compound; space group; method; lattice thermal conductivity along a at 300 K by the Boltzmann equation in r2SCAN [W/(m K)]; lattice thermal conductivity along b at 300 K by the Boltzmann equation in r2SCAN [W/(m K)]; lattice thermal conductivity along c at 300 K by the Boltzmann equation in r2SCAN [W/(m K)]; free path beyond which half of the heat is carried at 300 K by the Boltzmann equation in r2SCAN [nm]; mean lattice thermal conductivity with one isotope of each element at 300 K by the Boltzmann equation in r2SCAN [W/(m K)]; share of the heat-carrying phonons' scattering that is by four-phonon collisions at 300 K by the Boltzmann equation in r2SCAN [%]
Pb3GeO5; P21; r2SCAN; 0.82; 0.81; 0.99; 11.3; 0.88; 19.0
orthorhombic GeSi7O16; No. 71; r2SCAN; 41.81; 44.31; 49.92; 98.5; 46.57; 2.0
monoclinic PtTeICl; No. 11; r2SCAN+rVV10; 2.42; 3.70; 0.99; 11.3; 2.36; 12.0
RuSi4P4; P1; r2SCAN; 42.08; 41.60; 40.73; 210.1; 42.67; 2.2
TlYS2; R-3m; r2SCAN+rVV10; 2.90; 2.90; 1.54; 8.4; 2.46; 24.5
AgCd2InSe4; I-42m; r2SCAN; 1.88; 1.88; 2.04; 59.2; 1.94; 37.5
CaY4Si3O13; P63; r2SCAN; 1.44; 1.44; 1.77; 4.7; 1.56; 14.8
AsS2; P21; r2SCAN+rVV10; 1.68; 1.21; 1.93; 25.2; 1.69; 6.0